compound  space group  case  functional  remark  result  experimental value
aluminum phosphide  F-43m, No. 216  (110) cleavage, interlayer spacing 1.94 Å at the cut, mixed Al/P termination on both faces  DFT-r2SCAN  on a k-mesh that may miss the band edges  theoretical E_g with the two halves rigidly pulled apart by 1.05 Å 1.69 eV; theoretical E_g with the two halves rigidly pulled apart by 1.4 Å 1.59 eV; theoretical E_g with the two halves rigidly pulled apart by 1.9 Å 1.54 eV; theoretical E_g with the two halves rigidly pulled apart by 2.6 Å 1.39 eV; theoretical E_g with the two halves rigidly pulled apart by 3.6 Å 1.33 eV  -
BeTe  F-43m  -  DFT-r2SCAN  on a k-mesh that may miss the band edges  theoretical energy gap 2.38 eV  band gap = 2.8 eV (zinc blende, 300 K, indirect, optical reflection)
In2O3  Ia-3  bixbyite-type structure, in shear on (011) along [100], other stresses relaxed  HSE06 on r2SCAN geometries  on a coarse k-mesh that may miss the band edges  band-gap energy at the highest point of the r2SCAN stress–strain curve 2.09 eV  -
indium phosphide  F-43m, No. 216  ordered alloy formed by replacing 1 out of every 8 P atoms with Sb, neutral In8P7Sb supercell, space group F-43m, uniaxial tension along [111], all other stress components relaxed  HSE06 on r2SCAN geometries  on a coarse k-mesh that may miss the band edges  bandgap between the highest occupied and lowest unoccupied states at the maximum of the r2SCAN stress–strain curve (zero if the guest species contributes free carriers) 0.00 eV  -